reaction of aqueous OH⁻ with the arsenic-doped oxide model cluster SiF₃-OAs(OH)₂ that breaks the Si–O bond, 3 additional explicit water molecules, 1 M etchant, associative mechanism by ωB97M-V/SMD//B3LYP-D4 (remark: this method missed its lab check) -> G(reactant complex) − G(separated reactants) at 25 °C -15.4 kJ/mol, first transition-state free energy with respect to infinitely separated reactants (silicon–oxygen bond formation and hydrogen transfer, 25 °C) -0.5 kJ/mol, ΔG for forming the first intermediate, an adduct, from the separate reactants at 25 °C -75.1 kJ/mol, relative free energy of TS2 at 25 °C (Si-O bond formation, separated reactants taken as zero) -37.1 kJ/mol, ΔG of the second intermediate vs. separated reactants (adduct, 25 °C) -43.4 kJ/mol, free energy of the third transition state (3 hydrogen transfers) relative to the isolated reactants at 25 °C -9.7 kJ/mol
Si–O bond cleavage in the silicon oxynitride cluster model Si(NH₂)(OH)₂-OSiH₃ by HF₂⁻ in aqueous solution, 3 additional explicit water molecules, 1 M etchant, associative mechanism by PBE0-D3(BJ)/SMD//B3LYP-D4 (remark: this method missed its lab check) -> G(reactant complex) − G(separated reactants) at 25 °C 4.4 kJ/mol, ΔG‡(TS1) vs. separated reactants (Si–F formation, 25 °C) 41.1 kJ/mol, ΔG for forming the first intermediate, an adduct, from the separate reactants at 25 °C -23.0 kJ/mol, relative free energy of TS2 at 25 °C (Si-F bond formation, separated reactants taken as zero) 33.7 kJ/mol, ΔG of the second intermediate vs. separated reactants (adduct, 25 °C) -11.4 kJ/mol, Gibbs free energy of TS3 (Si-O bond cleavage) relative to the separated reactants at 25 °C 40.6 kJ/mol
aqueous oxidation of the Si-Si bond of Si(OH)-Si at a corner of a ten-atom cage cut from silicon and capped with H, as on a (111) face (a cluster model of silicon) by H2O2, extra explicit H2O: 3, etchant: 1 mol/L, reaction type: multistep oxidation by PBE0-D3(BJ)/SMD//B3LYP-D4 (remark: this method missed its lab check) -> G(reactant complex) − G(separated reactants) at 25 °C 12.7 kJ/mol, ΔG for forming the first intermediate, an adduct, from the separate reactants at 25 °C 78.5 kJ/mol, ΔG of TS2 vs. separated reactants (H transfer, 25 °C) 88.4 kJ/mol, ΔG of the second intermediate vs. separated reactants (adduct, 25 °C) 76.1 kJ/mol, Gibbs energy of the third transition state relative to the separated reactants (Si-O forms, Si-Si breaks, O-O breaks and 2 H transfers, 25 °C) 87.3 kJ/mol, ΔG(separated reactants → product complex) at 25 °C -462.1 kJ/mol
cleavage by aqueous HCl of the Ta–N bond in a TaO(OH)₂-NHTaO(OH)₂ cluster modeling the oxidized surface of tantalum nitride, 3 further explicit waters, etchant at 1 mol/L, its parts already together by PBE0-D3(BJ)/SMD//B3LYP-D4 (remark: this method missed its lab check; includes the metal's uptake of water; the metal may hold too few waters; forms with a further bridge, which can be much lower, were left out) -> G(reactant complex) − G(separated reactants) at 25 °C -101.7 kJ/mol, ΔG(separated reactants → product complex) at 25 °C -163.4 kJ/mol
oxidation by aqueous H₂SO₅ of the Si–Si bond in silicon modeled as a SiH₂(SiH₃)–SiH₃ cluster, 3 extra waters included explicitly, relative to the preassociated etchant at 1 M, single-step oxidation path by ωB97M-V/C-PCM//B3LYP-D4 (remark: this method missed its lab check) -> G(reactant complex) − G(separated reactants) at 25 °C 35.0 kJ/mol, Gibbs energy of the transition state relative to the separated reactants (2 Si-O bonds form, Si-Si breaks, O-O breaks and 2 H transfers, 25 °C) 145.1 kJ/mol, ΔG(separated reactants → product complex) at 25 °C -468.5 kJ/mol
the aqueous cleavage of the Ge-Ge bond of GeH2(GeH3)-GeH3 (a cluster model of germanium) by HF, 3 further explicit waters, etchant at 1 mol/L, direct path with no adduct by ωB97M-V/SMD//B3LYP-D4 (remark: this method missed its lab check) -> G(reactant complex) − G(separated reactants) at 25 °C 24.5 kJ/mol, free-energy barrier from the separated reactants for Ge–F bond formation and Ge–Ge bond cleavage with 4 hydrogen transfers at 25 °C 159.7 kJ/mol, ΔG(separated reactants → product complex) at 25 °C 32.6 kJ/mol
Si-N bond scission by aqueous H₃PO₄ in Si(NH₂)₂F-NHSiH₃ (a model cluster for Si3N4), 3 additional explicit water molecules, 1 M etchant, associative mechanism by ωB97M-V/SMD//B3LYP-D4 (remark: this method missed its lab check) -> G(reactant complex) − G(separated reactants) at 25 °C 9.8 kJ/mol, ΔG‡(TS1) vs. separated reactants (Si–O formation, 25 °C) 10.2 kJ/mol, ΔG for forming the first intermediate, an adduct, from the separate reactants at 25 °C -35.9 kJ/mol, relative Gibbs energy of TS2 (2 H transfers, 25 °C, separated reactants = 0) -15.8 kJ/mol, ΔG of the second intermediate vs. separated reactants (adduct, 25 °C) -55.0 kJ/mol, ΔG(TS3, Si–O formation) vs. separated reactants at 25 °C -31.9 kJ/mol
Si–Si bond breaking by HF attack on Si(SiH₃)₂(OH)-SiH₃ in water (cluster model for Si), 1 further explicit water, etchant at 1 mol/L, associative path by ωB97M-V/C-PCM//B3LYP-D4 (remark: this method missed its lab check) -> G(reactant complex) − G(separated reactants) at 25 °C 17.7 kJ/mol, first transition-state free energy with respect to infinitely separated reactants (silicon–fluorine bond formation and hydrogen transfer, 25 °C) 101.2 kJ/mol, ΔG for forming the first intermediate, an adduct, from the separate reactants at 25 °C 66.8 kJ/mol, relative Gibbs energy ΔG of INT2 (bond cleaved, incoming group bound to the central atom, 25 °C, separated reactants as zero) 141.9 kJ/mol, ΔG(TS3, H transfer) vs. separated reactants at 25 °C 162.6 kJ/mol, ΔG(separated reactants → product complex) at 25 °C -88.6 kJ/mol
the aqueous cleavage of the Si-C bond of Si(CH3)2(OH)-CH3 (a cluster model of a low-k organosilicate) by HF2⁻, 3 further explicit waters, etchant at 1 mol/L, direct path with no adduct by DLPNO-CCSD(T)/CBS//B3LYP-D4 plus ωB97M-V/SMD solvation (remark: this method missed its lab check) -> G(reactant complex) − G(separated reactants) at 25 °C 22.8 kJ/mol, Gibbs energy of the transition state relative to the separated reactants (Si-F forms, Si-C breaks and H transfer, 25 °C) 166.6 kJ/mol, ΔG(separated reactants → product complex) at 25 °C -86.2 kJ/mol
Ge–Si bond cleavage in GeH₂(SiH₃)-SiH₃ (a cluster model of SiGe) by HF in aqueous solution, 3 additional explicit water molecules, 1 M etchant, direct pathway without adduct formation by ωB97M-V/SMD//B3LYP-D4 (remark: this method missed its lab check) -> G(reactant complex) − G(separated reactants) at 25 °C 29.8 kJ/mol, Gibbs energy of the transition state relative to the separated reactants (Ge-F forms, Ge-O forms, Ge-Si breaks and H transfer, 25 °C) 173.9 kJ/mol, ΔG(separated reactants → product complex) at 25 °C 15.2 kJ/mol
the aqueous cleavage of the Si-H bond of Si(SiH3)2(OH)-H (a cluster model of silicon) by water, 3 further explicit waters, in pure water, associative path by r2SCAN-D4/SMD//B3LYP-D4 (remark: this method missed its lab check) -> G(reactant complex) − G(separated reactants) at 25 °C 8.0 kJ/mol, relative Gibbs energy of the intermediate adduct (25 °C, separated reactants taken as zero) 80.8 kJ/mol, ΔG_TS2 (Si-H breaking + H transfer, T = 25 °C, relative to the free reactants) 81.5 kJ/mol, ΔG(separated reactants → product complex) at 25 °C -62.6 kJ/mol
the aqueous cleavage of the Si-H bond of SiF3-H by HF, 3 further explicit waters, etchant at 1 mol/L, associative path by PBE0-D3(BJ)/SMD//B3LYP-D4 (remark: this method missed its lab check) -> G(reactant complex) − G(separated reactants) at 25 °C 33.1 kJ/mol, ΔG for forming the first intermediate, an adduct, from the separate reactants at 25 °C 1.5 kJ/mol, relative free energy of TS2 at 25 °C (Si-O bond formation, separated reactants taken as zero) 32.2 kJ/mol, ΔG of the second intermediate vs. separated reactants (adduct, 25 °C) 28.1 kJ/mol, Gibbs energy of the third transition state relative to the separated reactants (Si-H breaks and H transfer, 25 °C) 48.2 kJ/mol, ΔG(separated reactants → product complex) at 25 °C -73.6 kJ/mol
aqueous oxidation of the Si-Si bond of SiH-Si under the dimer of a nine-atom cage cut from Si(100) and capped with H (a cluster model of silicon) by HO2⁻, extra explicit H2O: 3, etchant: 1 mol/L, reaction type: multistep oxidation by LC-ωPBE-D3(BJ)/SMD//B3LYP-D4 (remark: this method missed its lab check) -> G(reactant complex) − G(separated reactants) at 25 °C 14.4 kJ/mol, free energy ΔG_int at 25 °C of the reaction intermediate prior to bond scission relative to the free reactants 23.8 kJ/mol, free energy of the second transition state (formation of the Si-O bond with cleavage of the Si-Si and O-O bonds) with respect to the isolated reactants at 25 °C 75.3 kJ/mol, ΔG(separated reactants → product complex) at 25 °C -470.0 kJ/mol
scission of the Al-N bond in [Al(OH)₃-NH₂]⁻ (a model cluster for AlN in alkaline media) by OH⁻ in aqueous solution, 3 more waters included explicitly, 1 mol dm⁻³ etchant, proceeds by hydrolysis by ωB97M-V/C-PCM//B3LYP-D4 (remark: this method missed its lab check; continuum solvation is poor at so high a charge; includes the metal's uptake of water; the metal may hold too few waters) -> G(reactant complex) − G(separated reactants) at 25 °C -0.1 kJ/mol, free energy barrier to Al–N bond breaking measured from the isolated reactants at 25 °C 3.4 kJ/mol, ΔG(separated reactants → product complex) at 25 °C -22.6 kJ/mol
the aqueous cleavage of the Si-F bond of Si(OH)2F-F by water (helped by HF), 3 further explicit waters, etchant at 1 mol/L, associative path by PBE0-D3(BJ)/SMD//B3LYP-D4 (remark: this method missed its lab check) -> G(reactant complex) − G(separated reactants) at 25 °C 8.9 kJ/mol, first transition-state free energy with respect to infinitely separated reactants (silicon–oxygen bond formation and hydrogen transfer, 25 °C) 37.5 kJ/mol, relative Gibbs energy of the intermediate adduct (25 °C, separated reactants taken as zero) 26.0 kJ/mol, Gibbs free energy ΔG at 25 °C of the second transition state, involving cleavage of the Si–F bond and 4 hydrogen transfers, referenced to infinitely separated reactants 57.2 kJ/mol, ΔG(separated reactants → product complex) at 25 °C 29.2 kJ/mol
F⁻-induced Si–O bond scission in the SiO₂ model cluster Si(OH)₃-OSiH₃ in water, no further explicit waters, etchant at 1 mol/L, associative path by LC-ωPBE-D3(BJ)/SMD//B3LYP-D4 (remark: this method missed its lab check; with so few waters the separated reactants lie too high, so the etchant seems too reactive) -> G(reactant complex) − G(separated reactants) at 25 °C -38.8 kJ/mol, ΔG‡(TS1) vs. separated reactants (Si–F formation, 25 °C) -17.1 kJ/mol, relative Gibbs energy of the intermediate adduct (25 °C, separated reactants taken as zero) -44.8 kJ/mol, ΔG‡(TS2) with respect to the separated reactants for Si–O bond scission at 25 °C 1.9 kJ/mol, ΔG(separated reactants → product complex) at 25 °C -26.7 kJ/mol
H₃PO₄-mediated Si–N bond hydrolysis in Si(NH₂)₃–N(CH₃)SiH₃ (SiCN cluster model) in water, 3 additional explicit water molecules, 1 M etchant, associative mechanism by ωB97M-V/C-PCM//B3LYP-D4 (remark: this method missed its lab check) -> G(reactant complex) − G(separated reactants) at 25 °C -11.7 kJ/mol, ΔG for forming the first intermediate, an adduct, from the separate reactants at 25 °C -21.5 kJ/mol, relative Gibbs energy of TS2 (2 H transfers, 25 °C, separated reactants = 0) -1.2 kJ/mol, ΔG of the second intermediate vs. separated reactants (adduct, 25 °C) -53.6 kJ/mol, free energy of the third transition state (2 hydrogen transfers) relative to the isolated reactants at 25 °C 0.1 kJ/mol, Gibbs energy of the third reaction intermediate (adduct) minus the summed Gibbs energies of the individual reactants at 25 °C -6.7 kJ/mol
the aqueous cleavage of the Ge-S bond of GeH2(OH)-SGeH3 (a cluster model of GeS2) by HCl, 3 further explicit waters, etchant at 1 mol/L, its parts already together, direct path with no adduct by ωB97M-V/C-PCM//B3LYP-D4 (remark: this method missed its lab check) -> G(reactant complex) − G(separated reactants) at 25 °C 11.9 kJ/mol, ΔG(separated reactants → TS, 25 °C) for concerted Ge–Cl formation, Ge–S cleavage and H transfer 61.5 kJ/mol, ΔG(separated reactants → product complex) at 25 °C 22.2 kJ/mol
Si–N bond cleavage in the silicon oxynitride cluster model Si(OSiH₃)₂(OH)-NHSiH₃ by OH⁻ in aqueous solution, 3 additional explicit water molecules, 1 M etchant, associative mechanism by ωB97M-V/SMD//B3LYP-D4 (remark: this method missed its lab check) -> G(reactant complex) − G(separated reactants) at 25 °C -8.6 kJ/mol, first transition-state free energy with respect to infinitely separated reactants (silicon–oxygen bond formation and hydrogen transfer, 25 °C) 34.8 kJ/mol, ΔG for forming the first intermediate, an adduct, from the separate reactants at 25 °C -3.6 kJ/mol, ΔG of TS2 vs. separated reactants (H transfer, 25 °C) 38.3 kJ/mol, ΔG of the second intermediate vs. separated reactants (adduct, 25 °C) 28.8 kJ/mol, ΔG(separated reactants → product complex) at 25 °C -44.6 kJ/mol
Si–Si bond oxidation in SiH(SiH₃)₂-SiH₃ (Si cluster model) by aqueous ClO⁻, microsolvated by 3 additional waters, 1 mol/L etchant, concerted oxidation by DLPNO-CCSD(T)/CBS//B3LYP-D4 plus ωB97M-V/SMD solvation (remark: this method missed its lab check) -> G(reactant complex) − G(separated reactants) at 25 °C 43.1 kJ/mol, Gibbs energy of the transition state relative to the separated reactants (2 Si-O bonds form, Si-Si breaks and O-Cl breaks, 25 °C) 56.3 kJ/mol, ΔG(separated reactants → product complex) at 25 °C -439.7 kJ/mol
aqueous oxidation of the Si-H bond of Si(SiH3)(CH3)(OH)-H (a cluster model of silicon with carbon) by peracetic acid, extra explicit H2O: 3, etchant: 1 mol/L, reaction type: multistep oxidation by PBE0-D3(BJ)/SMD//B3LYP-D4 (remark: this method missed its lab check) -> G(reactant complex) − G(separated reactants) at 25 °C 16.5 kJ/mol, ΔG‡(TS1) vs. separated reactants (Si–O formation, 25 °C) 96.8 kJ/mol, relative Gibbs energy of the intermediate adduct (25 °C, separated reactants taken as zero) 80.4 kJ/mol, Gibbs free energy change from the free reactants to the second transition state (H–O bond forms as the Si–H and O–O bonds break) at 25 °C 103.5 kJ/mol, ΔG(separated reactants → product complex) at 25 °C -434.0 kJ/mol
hydrolysis of the Ge–H bond of GeH₃-H in water, direct pathway with no adduct intermediate, in pure water, 3 extra water molecules treated explicitly by r2SCAN-D4/SMD//B3LYP-D4 (remark: this method missed its lab check) -> G(reactant complex) − G(separated reactants) at 25 °C 18.0 kJ/mol, relative Gibbs free energy of the TS for Ge–O formation, Ge–H cleavage and 4 H transfers at 25 °C (separated reactants = 0) 165.5 kJ/mol, ΔG(separated reactants → product complex) at 25 °C 13.0 kJ/mol
oxidative reaction of H₂O₂ with the Si–H bond of SiH(GeH₃)F–H (a molecular model of SiGe) in aqueous medium, extra explicit H2O: 3, etchant: 1 mol/L, reaction type: multistep oxidation by r2SCAN-D4/SMD//B3LYP-D4 (remark: this method missed its lab check) -> G(reactant complex) − G(separated reactants) at 25 °C 22.4 kJ/mol, relative Gibbs energy of the intermediate adduct (25 °C, separated reactants taken as zero) 29.3 kJ/mol, Gibbs free energy change from the free reactants to the second transition state (H–O bond forms as the Si–H and O–O bonds break) at 25 °C 60.5 kJ/mol, ΔG(separated reactants → product complex) at 25 °C -426.6 kJ/mol
the aqueous cleavage of the Si-O bond of Si(OSiH3)2(CH3)-OSiH3 (a cluster model of a low-k organosilicate) by water (helped by F⁻), 3 further explicit waters, etchant at 1 mol/L, associative path by r2SCAN-D4/SMD//B3LYP-D4 (remark: this method missed its lab check) -> G(reactant complex) − G(separated reactants) at 25 °C 26.6 kJ/mol, ΔG‡(TS1) vs. separated reactants (Si–O formation, 25 °C) 68.3 kJ/mol, relative Gibbs energy of the intermediate adduct (25 °C, separated reactants taken as zero) 62.7 kJ/mol, ΔG_TS2 (Si-O breaking + H transfer, T = 25 °C, relative to the free reactants) 100.8 kJ/mol, ΔG(separated reactants → product complex) at 25 °C 17.4 kJ/mol
the aqueous cleavage of the Si-O bond of Si(OH)3-OSn(OH)3 (a cluster model of a silicate of Sn) by water, 3 further explicit waters, in pure water, associative path by PBE0-D3(BJ)/SMD//B3LYP-D4 (remark: this method missed its lab check; includes the metal's uptake of water; the metal may hold too few waters; forms with a further bridge, which can be much lower, were left out) -> G(reactant complex) − G(separated reactants) at 25 °C -33.1 kJ/mol, first transition-state free energy with respect to infinitely separated reactants (silicon–oxygen bond formation and hydrogen transfer, 25 °C) 33.6 kJ/mol, relative Gibbs energy of the intermediate adduct (25 °C, separated reactants taken as zero) 13.3 kJ/mol, ΔG‡(TS2) with respect to the separated reactants for Si–O bond scission at 25 °C 22.5 kJ/mol, ΔG(separated reactants → product complex) at 25 °C -22.0 kJ/mol
the aqueous cleavage of the Al-O bond of [Al(H2O)5-OH2]³⁺ by water, 3 further explicit waters, in pure water, water exchange by DLPNO-CCSD(T)/CBS//B3LYP-D4 plus ωB97M-V/SMD solvation (remark: this method missed its lab check; continuum solvation is poor at so high a charge) -> G(reactant complex) − G(separated reactants) at 25 °C -24.8 kJ/mol, free energy barrier to Al–O bond breaking measured from the isolated reactants at 25 °C 32.6 kJ/mol, ΔG(separated reactants → product complex) at 25 °C -22.1 kJ/mol
Si–N bond cleavage in Si(OH)₃-NHSi(CH₃)₃ (a cluster model of SiCN) by HF in aqueous solution, 3 additional explicit water molecules, 1 M etchant, associative mechanism by ωB97M-V/SMD//B3LYP-D4 (remark: this method missed its lab check) -> G(reactant complex) − G(separated reactants) at 25 °C 14.8 kJ/mol, ΔG‡(TS1) vs. separated reactants (Si–F formation, 25 °C) 23.3 kJ/mol, relative Gibbs energy of the intermediate adduct (25 °C, separated reactants taken as zero) -22.5 kJ/mol, ΔG‡(TS2) with respect to the separated reactants for Si–N bond scission at 25 °C -6.4 kJ/mol, ΔG(separated reactants → product complex) at 25 °C -34.7 kJ/mol
B–O bond cleavage in B(OH)F-OSi(OH)₃ (a borosilicate glass cluster model) by HF₂⁻ in aqueous solution, 3 additional explicit water molecules, 1 M etchant, associative mechanism by ωB97M-V/SMD//B3LYP-D4 (remark: this method missed its lab check) -> G(reactant complex) − G(separated reactants) at 25 °C 12.2 kJ/mol, ΔG‡(TS1) vs. separated reactants (B–F formation, 25 °C) 25.7 kJ/mol, relative Gibbs energy of the intermediate adduct (25 °C, separated reactants taken as zero) -24.9 kJ/mol, Gibbs free energy ΔG at 25 °C of the second transition state, involving cleavage of the B–O bond and 2 hydrogen transfers, referenced to infinitely separated reactants 29.3 kJ/mol, ΔG(separated reactants → product complex) at 25 °C -47.5 kJ/mol
Si–O bond-breaking reaction of the SiO₂ model cluster Si(OSiH₃)F₂-OSiH₃ with HF and HCl in water, extra explicit H2O: 3, etchant: 1 mol/L, preassociated, mechanism: associative by LC-ωPBE-D3(BJ)/SMD//B3LYP-D4 (remark: this method missed its lab check) -> G(reactant complex) − G(separated reactants) at 25 °C 23.8 kJ/mol, first transition-state free energy with respect to infinitely separated reactants (silicon–fluorine bond formation and hydrogen transfer, 25 °C) 52.2 kJ/mol, ΔG for forming the first intermediate, an adduct, from the separate reactants at 25 °C 44.5 kJ/mol, ΔG of TS2 vs. separated reactants (H transfer, 25 °C) 45.0 kJ/mol, ΔG of the second intermediate vs. separated reactants (adduct, 25 °C) 43.3 kJ/mol, Gibbs free energy of TS3 (Si-O bond cleavage) relative to the separated reactants at 25 °C 53.0 kJ/mol
the aqueous cleavage of the Si-N bond of Si(NH2)3-NHCH3 (a cluster model of SiCN) by H3PO4, 3 further explicit waters, etchant at 1 mol/L, associative path by LC-ωPBE-D3(BJ)/SMD//B3LYP-D4 (remark: this method missed its lab check) -> G(reactant complex) − G(separated reactants) at 25 °C -34.3 kJ/mol, first transition-state free energy with respect to infinitely separated reactants (silicon–oxygen bond formation and hydrogen transfer, 25 °C) -11.4 kJ/mol, ΔG for forming the first intermediate, an adduct, from the separate reactants at 25 °C -98.1 kJ/mol, ΔG of TS2 vs. separated reactants (H transfer, 25 °C) -74.4 kJ/mol, ΔG of the second intermediate vs. separated reactants (adduct, 25 °C) -83.9 kJ/mol, ΔG(TS3, Si–O formation) vs. separated reactants at 25 °C -64.3 kJ/mol
water-induced splitting of the B(OH)F-OSi(OH)₃ cluster (borosilicate glass model) at its B-O linkage in aqueous medium, model with 3 extra explicit waters, reacting associatively in pure water by ωB97M-V/C-PCM//B3LYP-D4 (remark: this method missed its lab check) -> G(reactant complex) − G(separated reactants) at 25 °C 9.6 kJ/mol, ΔG‡(TS1) vs. separated reactants (B–O formation, 25 °C) 21.5 kJ/mol, ΔG for forming the first intermediate, an adduct, from the separate reactants at 25 °C 6.4 kJ/mol, ΔG of the second intermediate vs. separated reactants (adduct, 25 °C) 22.0 kJ/mol, Gibbs energy of the third reaction intermediate (adduct) minus the summed Gibbs energies of the individual reactants at 25 °C 24.3 kJ/mol, ΔG‡ of TS4 (B–O bond scission) measured from the separated reactants at 25 °C 30.1 kJ/mol
aqueous Si(OH)F₂-F + OH⁻ reaction (Si-F bond broken), 3 additional explicit water molecules, 1 M etchant, associative mechanism by PBE0-D3(BJ)/SMD//B3LYP-D4 (remark: this method missed its lab check) -> G(reactant complex) − G(separated reactants) at 25 °C -47.4 kJ/mol, first transition-state Gibbs energy referenced to infinitely separated reactants (silicon–oxygen bond formation and 2 hydrogen transfers, 25 °C) -0.6 kJ/mol, relative Gibbs energy of the intermediate adduct (25 °C, separated reactants taken as zero) -68.8 kJ/mol, ΔG‡(TS2) with respect to the separated reactants for Si–F bond scission at 25 °C -34.8 kJ/mol, ΔG(separated reactants → product complex) at 25 °C -64.0 kJ/mol